| crystal | symmetry | case | method | result |
|---|---|---|---|---|
| strontium metaniobate | #12 | at 600 K | DFT-r2SCAN | v_median of heat carriers along the axis of largest κ 2.5 km s⁻¹; median phonon lifetime (heat-carrying modes, κ_max direction) 2.0 ps |
| Cu2F5 | #15 | at 300 K | DFT-r2SCAN | v_median of heat carriers along the axis of largest κ 2.4 km s⁻¹; median phonon lifetime (heat-carrying modes, κ_max direction) 6.0 ps |
| AuP | Imma | at 300 K | DFT-r2SCAN | median group velocity v_g of the heat carriers in the most thermally resistive direction 1.2 km s⁻¹; median lifetime of the phonons responsible for heat conduction along the hardest heat-flow direction 49 ps |
| ordered Ba0.5Sr0.5V2N4 | #162 | at 300 K | DFT-r2SCAN | median group velocity v_g of the heat carriers in the most thermally resistive direction 2.2 km s⁻¹; median lifetime of the phonons responsible for heat conduction along the hardest heat-flow direction 24 ps |
| CuOsCl6 | #12 | at 300 K | r2SCAN+rVV10 | v_median of heat carriers along the axis of largest κ 3.1 km s⁻¹; median phonon lifetime (heat-carrying modes, κ_max direction) 7.7 ps |
| lead zirconate | #148 | at 300 K | r2SCAN+rVV10 | median group velocity v_g of the heat carriers in the most thermally resistive direction 0.92 km s⁻¹; median lifetime of the phonons responsible for heat conduction along the hardest heat-flow direction 17 ps |
| K2MgSnTe4 | #121 | at 300 K | r2SCAN+rVV10 | median group velocity v_g of the heat carriers in the most thermally resistive direction 1.1 km s⁻¹; median lifetime of the phonons responsible for heat conduction along the hardest heat-flow direction 16 ps |
| Sr2Cu2ZrSe5 | C2/m | at 300 K | DFT-r2SCAN | v_median of heat carriers along the axis of largest κ 1.5 km s⁻¹; median phonon lifetime (heat-carrying modes, κ_max direction) 2.9 ps |
| samarium oxybromide | #129 | at 600 K | r2SCAN+rVV10 | v_median of heat carriers along the axis of largest κ 2.1 km s⁻¹; median phonon lifetime (heat-carrying modes, κ_max direction) 3.3 ps |
| PtInF6 | #2 | at 300 K | DFT-r2SCAN | median group velocity v_g of the heat carriers in the most thermally resistive direction 1.6 km s⁻¹; median lifetime of the phonons responsible for heat conduction along the hardest heat-flow direction 7.2 ps |
| LiU3O8 | #38 | at 300 K | r2SCAN+U | median group velocity v_g of the heat carriers in the most thermally resistive direction 1.9 km s⁻¹; median lifetime of the phonons responsible for heat conduction along the hardest heat-flow direction 10 ps |
| LaInO3 | P21/m | at 300 K | DFT-r2SCAN | v_median of heat carriers along the axis of largest κ 2.5 km s⁻¹; median phonon lifetime (heat-carrying modes, κ_max direction) 15 ps |
| indium(III) selenide | #44 | at 600 K | r2SCAN+rVV10 | median group velocity v_g of the heat carriers in the most thermally resistive direction 1.0 km s⁻¹; median lifetime of the phonons responsible for heat conduction along the hardest heat-flow direction 7.2 ps |
| TiSe5 | #63 | at 600 K | r2SCAN+rVV10 | median group velocity v_g of the heat carriers in the most thermally resistive direction 1.8 km s⁻¹; median lifetime of the phonons responsible for heat conduction along the hardest heat-flow direction 15 ps |
| barium metatantalate | #55 | at 600 K | DFT-r2SCAN | median group velocity v_g of the heat carriers in the most thermally resistive direction 1.7 km s⁻¹; median lifetime of the phonons responsible for heat conduction along the hardest heat-flow direction 3.1 ps |
| CoMn3O8 | R-3m | at 600 K | r2SCAN+U+rVV10 | v_median of heat carriers along the axis of largest κ 4.3 km s⁻¹; median phonon lifetime (heat-carrying modes, κ_max direction) 6.5 ps |